First-principles data

Mg$_{2}$ZnAl$_{6}$ (space group C2/m) by DFT-PBEsol (remark: without LO-TO splitting) → highest zone-center phonon frequency 364 cm-1
Ag$_{2}$SnBr$_{6}$ (space group R-3), at a pressure of 4 GPa by vdW-DF3-opt1 → volume 24.4 Å³/atom
FeAg2Cu (space group P4/mmm) by DFT-PBEsol → volume 14.1 Å³/atom
Ge$_{3}$Ga$_{3}$Sb$_{3}$SeS$_{2}$ (space group P31m), -2% strain applied along the [11-20] axis by HISS → calculated band gap 0.92 eV